DFT results

[r2SCAN] Mg5TeSe4 in Immm: hole mass (harmonic mean over directions) = 0.458 m_e
[r2SCAN] MgCd2SeSTe in Cm (remark: doubtful): hole mass (harmonic mean over directions) = 0.377 m_e